With r2SCAN+rVV10, we obtain for Sr₂GeS₄ [Pnma] an electron occupation of the 4s subshell per germanium atom of 1.1, a Ge 4s-band center vs. VBM (occupied states) of -10.16 eV, an electron occupation of the 4p subshell per germanium atom of 2.3, an electron occupation of the 3p subshell per sulfur atom of 5.0 and a S 3p-band center vs. VBM (occupied states) of -1.86 eV. With r2SCAN+rVV10, we obtain for C₁₀H₇BrClNO [P1̄] an energy above hull (E_hull) of 314 meV/atom, a cohesive energy of the solid of 5.03 eV atom⁻¹ and a density of 1.91 g cm⁻³. Calculations on CaLa₁₂Co₆ [Im3̄] with r2SCAN+SOC yield a m_orb(La) for M ∥ b of -0.002 Bohr magnetons, a m_orb(Co) for M ∥ b of 0.035 Bohr magnetons, a La orbital magnetic moment (spin quantization axis along a) of -0.003 Bohr magnetons and a Co orbital magnetic moment (spin quantization axis along a) of 0.038 Bohr magnetons. With r2SCAN+U, we obtain for Ca2Fe2O5 [Fmmm] an electron occupation of the 3d subshell per iron atom of 5.7, a Fe 3d-band center vs. VBM (occupied states) of -5.78 eV, an electron occupation of the 2p subshell per oxygen atom of 5.3 and an O 2p-band center vs. VBM (occupied states) of -2.89 eV. With r2SCAN, we obtain for FrCuGaF₆ [Imma] an absolute value of the spin moment μS at the Cu site (SOC included) of 0.77 Bohr magnetons. With r2SCAN, we obtain for Y2AuZn5 [Cmcm] a mean Bader charge on yttrium atoms of 1.73 e, a mean Bader charge on gold atoms of -1.61 e and a mean Bader charge on zinc atoms of -0.37 e. Calculations on CsFeMo₂O₈ [P3̄m1] with r2SCAN+U yield a m*_DOS (electrons) of 6.3 mₑ, an effective density of states at the conduction band edge at 300 K of 4e+20 cm^-3, an energy separation to the next conduction band of the same spin of 0.09 eV, a hole effective mass mh* of 6.2 mₑ, a valence-band density-of-states effective mass of 8.8 mₑ and a valence band effective density of states Nv at 300 K of 6.6e+20 cm^-3. With r2SCAN, we obtain for BaPd₂Ag [R3̄m] a density of states at the Fermi energy of 0.32 per eV per atom. Calculations on CaMnGe [P4/nmm] with r2SCAN yield a ratio of bulk to shear moduli (K/G) of 1.29, a longitudinal sound velocity vL of 5.15 km s⁻¹, a S-wave velocity VS of 3.18 km s⁻¹, an average sound velocity of 3.51 km s⁻¹, a Debye temperature (ΘD) of 376 K and a minimum lattice thermal conductivity of 0.83 W/m·K. With r2SCAN, we obtain for La5Ir3Ga2 [I213] an ε″ (interband, 3 eV) of 17 and an ε″ (interband, 5 eV) of 11. With r2SCAN, we obtain for LaMgAuGa₂ [Imm2] an ε″ (interband, 3 eV) of 14 and an ε″ (interband, 5 eV) of 6.4. With r2SCAN, we obtain for Ti₂PtAs₂ [P6₃/mmc] a PDOS(EF) of titanium 3d orbitals per eV per atom of Ti of 0.70, a PDOS(EF) of platinum 5d orbitals per eV per atom of Pt of 0.093, a PDOS(EF) of arsenic 4s orbitals per eV per atom of As of 0.014 and a PDOS(EF) of arsenic 4p orbitals per eV per atom of As of 0.038.